First-principles data

Within rev-vdW-DF2, the reaction Hf(CH3)* → Hf* + CH3* on Si-terminated HfSi(210) (axes b < c < a) is found to have a Hf-C distance in the transition state (breaking bond) of 3.98 Å, a magnitude of the transition state's imaginary frequency (rigid slab) of 100 cm-1, a net Bader charge on the adsorbate in the transition state of -0.10 e and a zero-point correction to the forward barrier of -0.01 eV. the reaction HfHCpN* → HfHN* + (Cp)* on Hf/N-terminated HfN(100) was studied in rev-vdW-DF2 (remark: DFT didn't follow the whole path), where its Hf-C distance in the transition state (breaking bond) equals 2.50 Å, its magnitude of the transition state's imaginary frequency (rigid slab) equals 80 cm-1, its net Bader charge on the adsorbate in the transition state equals -1.03 e and its zero-point correction to the forward barrier equals -0.09 eV.